Simulation summary

TaMoIr$_{2}$ (space group No. 119), cell parameters taken from TaFeIr$_{2}$ by optB88-vdW => theoretical band gap 0.00 eV